Formula & Space group & Case & Method & Average outward relaxation of the first-neighbor shell around the defect [Å] & Greatest distance moved by any host atom [Å] \\
\hline
Nb4SnC2S & P-6m2 & neutral Sn vacancy, 32-atom cell & DFT (r2SCAN) & 0.001 & 0.071 \\
Cd2MgSSe2 & Immm & neutral Cd monovacancy, periodic cell with 30 atoms & DFT (r2SCAN) & 0.075 & 0.246 \\
VTi2Si6 & C222 & neutral Ti monovacancy, periodic cell with 36 atoms & DFT (r2SCAN) & -0.032 & 0.114 \\
Sn3ZnIr4Sr2 & P-4m2 & neutral Sn monovacancy (4-fold site), periodic cell with 30 atoms & DFT (r2SCAN) & -0.944 & 0.946 \\